[r2SCAN+rVV10] C6H10S2 (P21/c), +1.5% biaxial strain in the (001) plane, other dimensions held (remark: doubtful): electron effective mass m* = 0.87 m₀
[DFT-r2SCAN] Cu2ZnSiS4 (Pc), -3% biaxial strain in the (001) plane: electron effective mass m* = 0.34 m₀
[DFT-PBEsol] paratellurite (tellurium dioxide), +3% (001) biaxial strain: electron effective mass m* = 0.79 m₀
[HSE06+D3] C4H5N3O2 (P1, No. 1), +1% [010] uniaxial strain (remark: doubtful): electron effective mass m* = 2.67 m₀
[DFT-r2SCAN] Pb7S6Te (R-3m, No. 166) (remark: doubtful): electron effective mass m* = 0.18 m₀
[DFT-r2SCAN] magnesium indium oxide (MgIn2O4) (Cmce, No. 64): electron effective mass m* = 0.22 m₀
[DFT-PBEsol] TaTl2SBr5 (I4mm, No. 107): electron effective mass m* = 0.89 m₀
[MS-B86bl] TaAg2LiSe4 (P-42m, No. 111): electron effective mass m* = 1.17 m₀
[DFT-r2SCAN] Al2GaInBSb5 (Cm, No. 8) (remark: doubtful: the gap is so narrow that the bands may be inverted): electron effective mass m* = 0.08 m₀
[DFT-PBEsol] Li2CaPbCl6 (R3): electron effective mass m* = 1.07 m₀
[DFT-r2SCAN] BaTeBr6 (C2/m, No. 12): electron effective mass m* = 0.33 m₀
[DFT-r2SCAN] LuCsCl2Br2 (R3m, No. 160), at a pressure of 2 GPa (remark: doubtful): electron effective mass m* = 1.57 m₀
[rVV10] carbon dioxide (CO2) (Pbcn, No. 60), (100) in-plane biaxial strain of -2.25%, no out-of-plane cell relaxation: electron effective mass m* = 0.72 m₀
[DFT-r2SCAN] In2CS (I-42d, No. 122), uniaxial [110] strain of +4.5%, laterally clamped: electron effective mass m* = 0.08 m₀
[rVV10] C6H4N2O4 (P21/c): electron effective mass m* = 3.05 m₀
[DFT-HSE06] VLiSe2 (R3m, No. 160): electron effective mass m* = 0.66 m₀